DFT results

Au2Ba5O8 in I4/mmm, substitutional zinc impurity at the gold site (ZnAu), 1 in 4
functional: DFT (PBEsol)
substitution energy: -0.45 eV

Ba2Pt5Ga4 in Fmmm, Al substituting for Ga, 1 in 12
functional: PET-OMAD-S (machine-learned potential)
substitution energy: -0.28 eV

In3Sn3Se8 in R-3m, Cl substituting for Se (next to 1 In and 3 Sn), 1 in 16
functional: DFT (PBEsol)
substitution energy: -1.32 eV

In6S3Se2Te in P3m1, substitutional oxygen impurity at the sulfur site (OS) (site 2 of 3), 1 in 9
functional: rVV10
substitution energy: -0.74 eV

ZrSe3 in P21/m, B substituting for Se (site 3 of 3), 1 in 24
functional: rVV10
substitution energy: 3.80 eV

W2MoVTe8 in P3m1, Sb substituting for Te (site 3 of 8), 1 in 24
functional: rVV10
remark: doubtful: this method may have relaxed the cell to another structure than the given one
substitution energy: 1.05 eV

GePd9Zr2 in P4/mmm, substitutional scandium impurity at the zirconium site (ScZr), 1 in 4
functional: AM05
remark: doubtful: it includes the strain energy of another functional's geometry
substitution energy: -0.24 eV

ordered Mg0.5Zn0.5S0.25Te0.75 in Pm, substitutional iodine impurity at the sulfur site (IS), 1 in 4
functional: SevenNet-l3i5 (machine-learned potential)
substitution energy: 0.48 eV

magnesium orthovanadate in Cmce, substitutional calcium impurity at the magnesium site (Ca_Mg) (site 2 of 2), 1 in 6
functional: DFT (r2SCAN)
remark: doubtful
substitution energy: -0.43 eV

AsMnRu2 in Fm-3m, substitutional cobalt impurity at the ruthenium site (CoRu), 1 in 16
functional: SevenNet-l3i5 (machine-learned potential)
substitution energy: -0.01 eV

Al10Nb3Ti3 in Cmmm, substitutional tantalum impurity at the niobium site (TaNb) (next to 12 Al), 1 in 6
functional: PET-OMAD-S (machine-learned potential)
substitution energy: 0.44 eV

V2Si2O7 in Fd-3m, F substituting for O (next to 4 V), 1 in 28
functional: DFT (PBEsol)
substitution energy: 1.19 eV

FeB-type zirconium monogermanide, substitutional arsenic impurity at the germanium site (AsGe), 1 in 16
functional: hybrid DFT (HSE06)
remark: doubtful: it includes the strain energy of another functional's geometry
substitution energy: -0.10 eV

1T-titanium(IV) sulfide in P-3m1, substitutional chromium impurity at the titanium site (CrTi), 1 in 9
functional: PET-OMat-S (machine-learned potential)
remark: doubtful: it includes the strain energy of another functional's geometry
substitution energy: 2.24 eV

ordered W0.75Mo0.25SSe0.5Te0.5 in P3m1, substitutional phosphorus impurity at the sulfur site (PS) (site 4 of 4), 1 in 16
functional: DFT (PBEsol)
remark: doubtful: it includes the strain energy of another functional's geometry
substitution energy: 1.27 eV

A7 antimony, gold at a substitutional site (AuSb), 1 in 32
functional: r2SCAN+rVV10
substitution energy: 0.63 eV